First-principles data

[DFT-HSE06] orthorhombic VNi₃ (Pmmn, #59): density of states within about 0.2 eV of the Fermi level = 0.479 states/eV per atom
[SevenNet-0 (machine-learned potential)] Cr2Co (I4/mmm), neutral Cr-on-Co antisite, 27-atom cell, Co-rich: formation energy = 0.02 eV
[MS1] tetragonal HfPt₂Si₂ (I4/mmm, #139): density of states within about 0.4 eV of the Fermi level = 0.517 states/eV per atom
[DFT-PBEsol] hexagonal ordered ScSe₀.₅S₀.₅ (P6₃/mmc, #194), Vac(Sc)[0] defect, 32-atom cell (remark: doubtful: the average over energy may be far from the value at the Fermi level itself, and can even change the other way): density of states within about 0.4 eV of the Fermi level = 0.391 states/eV per atom
[vdW-DF3-opt1] Pb3Sn2S2Se3 (R3m), Bi substituting for S (next to 6 Pb), 1 in 8 (remark: doubtful: it includes the strain energy of another functional's geometry): substitution energy = 2.20 eV
[HISS] MgCu2SiSe3Te (Cm), (010) surface, 12.2 Å film: theoretical smallest direct gap = 2.914 eV
[mBEEF] monoclinic TiNbSi₄ (C2/m, #12) (remark: doubtful: it includes the strain energy of another functional's geometry): formation energy = -0.38 eV per atom
[OFR2] monoclinic La₂AlSi(100) (P2₁/m, #11), 17.5 Å film (remark: doubtful: it includes the strain energy of another functional's geometry): surface energy = 1.14 J/m²
[r²SCAN+SOC] tetragonal Pd₉In₂Sb (P4/mmm, #123): density of states within about 0.4 eV of the Fermi level = 0.557 states/eV per atom
[DFT-PBEsol] cubic NbNi₂ (Fd3̄m, #227): density of states within about 0.4 eV of the Fermi level = 1.426 states/eV per atom
[BEEF-vdW] L12 PtCu₃, Re(Cu) defect, 1 in 24 (remark: doubtful: it includes the strain energy of another functional's geometry): substitution energy = 1.38 eV
[DFT-r2SCAN] tetragonal Cr₄NiGaS₈ (I4̄m2, #119) (remark: doubtful: the run may have ended in a false, metastable or unconverged electronic or spin state): density of states within about 0.4 eV of the Fermi level = 0.248 states/eV per atom, spin polarisation near the Fermi level = -82.07 %
[r²SCAN+D3(BJ)] monoclinic AgNCO (P2₁/m, #11), isolated sheet, 2 layers: ionization potential = 7.51 eV
[MS1] hexagonal MnRhAs(112̄0) (P6₃mc, #186), 8.1 Å film: density of states within about 0.2 eV of the Fermi level = 0.521 states/eV per atom, spin polarisation near the Fermi level = 3.57 %, largest spin moment on one atom = 3.950 μB
[DFT-HSE06] Cs2BiCl5 (I4mm), neutral Bi vacancy, 32-atom cell, from the pure elements: formation energy = 5.41 eV
[DFT-PBEsol] hexagonal Hf₄AlC₂Te(112̄0) (P6̄m2, #187), 6.7 Å film: theoretical band gap = 0.00 eV